formula	symmetry	theory	remark	me* [m₀]
Cd₄HgS₄Se	Imm2	HISS	-	0.15
Zn₃Se₂Te	Cc	HSE12	-	0.13
Mg2CdZnO4	P3m1	r2SCAN+D3(BJ)	-	0.30
SnPb₂Mg₂Se₂Te₃	Imm2	DFT (r2SCAN)	-	0.28
Ba₄SbAsH₂	Imma	DFT (r2SCAN)	-	0.27
HfZr₃Mn₄Rh₄Ge₄	P4̄3m	DFT (r2SCAN)	-	1.88
CsScCdBr₆	P312	HISS	-	0.99
NaSc₂NbN₄	Fmm2	DFT-PBEsol	doubtful	1.84